rhombohedral Sc6CSb (R-3) was studied in MACE-MPA-0 (machine-learned potential) (remark: doubtful), where its elastic stiffness coefficient c44 equals 38.36 GPa, its Hill-averaged Poisson ratio equals 0.275, its longitudinal wave speed cL in a polycrystal equals 5.393 km s⁻¹, its S-wave velocity of the polycrystalline material equals 3.004 km s⁻¹ and its Debye characteristic temperature from elastic data equals 358.5 K.
Within WC, rhombohedral GaBiCl6 (R-3) (remark: doubtful: it includes the strain energy of another functional's geometry) is found to have a ΔHf of -1.0 eV/atom.
hexagonal TaTi2C (P6_3/mmc) was studied in DFT (PBEsol), where its ΔHf equals -0.5 eV/atom.
Within PET-MAD-S 1.6 (machine-learned potential), YLuN2 (P-3m1) (+2.4% biaxial strain in the (0001) plane, other dimensions held) is found to have a strain energy of 18.92 meV/atom and an average in-plane normal stress (+ tensile, − compressive) of 8.661 GPa.